{"compound": "SrY2Ag2Al7", "space_group": "R-3m", "system": "Al-site Ga (7-fold site), 1/28 substitution", "method": "r2SCAN meta-GGA", "a-axis length [angstrom]": 5.611, "unit-cell edge length c [angstrom]": 26.50, "⟨d⟩ from the doped site to its 7 NNs [angstrom]": 2.799, "ΔV_atom/V_atom [%]": -0.128}